Calculated properties

rev-vdW-DF2 gives the decomposition of adsorbed Ni(PF3)4 to adsorbed Ni(PF3)3 and PF3 over Ni/Si-terminated NiSi(111) with 13.0 preadsorbed silicon atoms per square nanometer (surface cell area 1.54 nm²) (remark: the surface itself rearranges; the search may have missed a lower arrangement of the layer) a Ni-P distance in the transition state (breaking bond) of 2.51 Å, a magnitude of the transition state's imaginary frequency (rigid slab) of 89 cm-1, a net Bader charge on the adsorbate in the transition state of -0.23 e and a zero-point correction to the forward barrier of -0.05 eV.